* Bi4AlGa3O12 (P2): SevenNet-0 (machine-learned potential) bulk modulus B 79 GPa
* (010)-oriented Ag3BrI2 surface (Imm2, No. 44), slab thickness = 13.5 Å: r²SCAN+D4 VBM depth below vacuum 6.20 eV